{"compound": "MgZnBeO₃ (magnesium zinc beryllium oxide)", "space_group": "P2₁, No. 4", "method": "r2SCAN", "theoretical density [g/cc]": 4.13, "E_hull (compound itself excluded from the hull) [meV/atom]": 61, "cohesive energy [eV per atom]": 5.05}
{"compound": "BiRuO₄ (bismuth ruthenium oxide)", "space_group": "P2₁/c, No. 14", "method": "a test of r2SCAN's magnetic order (no splitting calculated)", "remark": "not an altermagnet", "HSE06 mean altermagnetic band splitting [eV]": 0.000}